[r2SCAN] Ba2CaZn3O3S3 [R3, No. 146], -4.5% equibiaxial strain in (0001): static dielectric constant = 10.3
[PBEsol] Y3BiO2S4 [Cm, No. 8]: static dielectric constant = 30.6
[PBEsol] NaMg2InS4 [I-42m, No. 121]: static dielectric constant = 7.0
[PBEsol] ordered Mg0.5Zn0.5S [R-3m, No. 166]: static dielectric constant = 7.9
[r2SCAN] Mg3CdO4 [Pmmm], +0.75% uniaxial strain along [100]: static dielectric constant = 16.7
[PBEsol] Ca2SnO4 [Pbam], at 3 GPa: static dielectric constant = 11.9
[PBEsol] MgCdZn2S4 [I-42m], -0.75% uniaxial strain along [110]: static dielectric constant = 8.6
[PBEsol] RbLiMgSe2 [I-4m2, No. 119]: static dielectric constant = 9.6
[PBEsol] CdZn7S5Se3 [P3m1, No. 156] (remark: doubtful): static dielectric constant = 9.8
[PBEsol] Ag3SeF [R3, No. 146] (remark: doubtful): static dielectric constant = 15.8
[PBEsol] MgZn3S3Se [Cm, No. 8]: static dielectric constant = 8.7
[PBEsol] Cs2AlH5 [P4/mmm]: static dielectric constant = 8.9